Calculated properties

Crystal; Symmetry; Case; Theory; Remark; Result
Pd3Ni; -; film with its surfaces parallel to the (0001) planes, about 9 Å thick; SOGGA; -; workfunction 5.20 eV
YScGe2; Pmc21; -; TM; -; DOS near EF (about ±0.4 eV) 0.494 states/eV per atom
HfZrVTe6; Cm; -; r2SCAN+D3(BJ); doubtful: it includes the strain energy of another functional's geometry; formation energy -0.80 eV per atom
BaPtTeO6; P312; -; DFT-LDA; -; CBM effective mass 1.37 mₑ